Calculated properties

Task: estimate the PBEsol result for MgAgSn (space group I4/mmm).
Answer: bulk modulus K 59 GPa

Q: What does PBEsol give for Y3Ge2Si2 (space group C2/m, no. 12)?
A: The V/N is 21 Å^3/atom.

Task: estimate the PBEsol result for the (11-20) surface of Ta3MoGa2C2 (space group P3m1) (4.6 Å film).
Answer: surface energy per unit area 2.8 J/m2

Task: estimate the MACE-MPA-0+D3(BJ) (machine-learned potential) result for Ba5Bi2O2 (space group C2/m, no. 12).
Answer: bulk modulus K 24 GPa

Task: estimate the HSE06 result for the Cs_Ba defect (next to 6 Ba, 3 Pt and 4 Si) in Ba2PtSi (space group Amm2, no. 38) (1 of 16 replaced) (remark: doubtful: it includes the strain energy of another functional's geometry).
Answer: substitution energy 1.2 eV

Q: What does r²SCAN give for Mn2Ni4Zn3(110) (space group C2/m, no. 12) (9.9-Å-thick slab)?
A: The density of electronic states g(E) within roughly 0.2 eV on either side of the Fermi level is 0.513 states/eV per atom, the spin polarization near the Fermi level is -22.03 % and the largest single-site spin moment (m_max) is 4.063 μ_B.

Task: estimate the r²SCAN+D3(BJ) result for a sheet of Sb6S4Se2Te3 (space group Cm, no. 8) (number of layers: 1).
Answer: m_e* 0.15 m0

Q: What does r²SCAN+D4 give for In3Ga2P3Sb2(010) (space group Cm, no. 8) (8.4-Å-thick slab) (remark: doubtful: it includes the strain energy of another functional's geometry)?
A: The surface energy per unit area is 0.6 J/m2.

Q: What does HSE06 give for Cs2Pb2STe2(010) (space group C2/m, no. 12) (10.5-Å-thick slab)?
A: The electron affinity is 2.1 eV.

Q: What does PBEsol give for Mg5Pd6Sn (space group P2/m)?
A: The E_form is -0.7 eV atom⁻¹.

Q: What does BEEF-vdW give for Mg2Cu (space group Fddd, no. 70) (remark: doubtful: it includes the strain energy of another functional's geometry)?
A: The E_form is -0.1 eV atom⁻¹.
Experimentally, it has a formation enthalpy of -28.8 kJ/mol, or -0.0995 eV/atom (298 K).

Q: What does PET-OMAD-S (machine-learned potential) give for the neutral v_Al defect (site 3 of 4) in Ti2NbAl9 (space group Immm, no. 71) (36-atom host supercell, chemical potentials taken from the elemental phases)?
A: The E_form is 2.4 eV.